DFT results

We ran DFT-r2SCAN on orthorhombic thorium digermanide in #65 and found that its bulk modulus B is 95 GPa.

When monoclinic La3B2N5 in #14 is calculated with DFT-r2SCAN, the bulk modulus B is 131 GPa.

We ran DFT-r2SCAN on orthorhombic Ga3Pd5 in #55 and found that its bulk modulus B is 162 GPa.

We ran DFT-r2SCAN on tetragonal Pt4PdCoFe2 in #99 and found that its bulk modulus B is 221 GPa.

When GdSb2O4I in P4/mmm is calculated with DFT-r2SCAN, the bulk modulus B is 76 GPa.

We ran DFT-r2SCAN on triclinic Bi5NaO8 in #2 and found that its bulk modulus B is 29 GPa.

We ran r2SCAN+rVV10 on rhombohedral magnesium orthotellurate in #148 and found that its bulk modulus B is 141 GPa.

When Tl2ThTe3 in C2/m is calculated with r2SCAN+rVV10, the bulk modulus B is 31 GPa.

We ran DFT-PBEsol on Nb2OsB2 in P4/mnc and found that its bulk modulus B is 306 GPa.

We ran DFT-r2SCAN on NiSi31B16P16 in C2 and found that its bulk modulus B is 125 GPa.

We ran DFT-r2SCAN on Zr2NiGe in P21/m and found that its bulk modulus B is 140 GPa.

We ran DFT-r2SCAN on orthorhombic AlCd2AgO4 in #31 and found that its bulk modulus B is 109 GPa.

When hexagonal RuTh5Sb3 in #193 is calculated with r2SCAN+rVV10, the bulk modulus B is 90 GPa.

We ran DFT-r2SCAN on PbGa4O7 in C2/c and found that its bulk modulus B is 107 GPa.

We ran r2SCAN+U on BiZn4Cr3(P2O7)4 in P1 and found that its bulk modulus B is 82 GPa.

When cubic MoBaO3 is calculated with r2SCAN+rVV10, the bulk modulus B is 190 GPa.

We ran r2SCAN+rVV10 on Sr3TaO6 in P21/c and found that its bulk modulus B is 110 GPa.

When trigonal IrSrTeO6 in #149 is calculated with DFT-r2SCAN, the bulk modulus B is 105 GPa.

We ran DFT-r2SCAN on beta-K2SO4-type thallium(I) selenate and found that its bulk modulus B is 24 GPa.

When Cu3Co9O16 in C222 is calculated with DFT-r2SCAN, the bulk modulus B is 216 GPa.

When Au2CdBi in P-6m2 is calculated with DFT-r2SCAN, the bulk modulus B is 86 GPa.

When monoclinic InAuI4 in #15 is calculated with r2SCAN+rVV10, the bulk modulus B is 9 GPa.

When triclinic Ni3ZnB4O10 in #1 is calculated with r2SCAN+U, the bulk modulus B is 147 GPa.

When tetragonal MgAg2GeSe4 in #82 is calculated with DFT-r2SCAN, the bulk modulus B is 51 GPa.

When triclinic TaLi7O6 in #1 is calculated with DFT-r2SCAN, the bulk modulus B is 100 GPa.

When tetragonal SnAlPt6 in #123 is calculated with DFT-r2SCAN, the bulk modulus B is 233 GPa.

We ran DFT-r2SCAN on pyrochlore V2Lu2O7 and found that its bulk modulus B is 219 GPa.

We ran DFT-r2SCAN on orthorhombic Ag3Ca2 in #64 and found that its bulk modulus B is 49 GPa.

When cubic Tc2WSi in #225 is calculated with DFT-r2SCAN, the bulk modulus B is 304 GPa.

When hexagonal La3Ca2Ge3 in #193 is calculated with DFT-r2SCAN, the bulk modulus B is 51 GPa.

We ran DFT-r2SCAN on monoclinic Al2K3As3 in #11 and found that its bulk modulus B is 20 GPa.

We ran r2SCAN+D4 on SbSe2 in C2/m and found that its bulk modulus B is 27 GPa.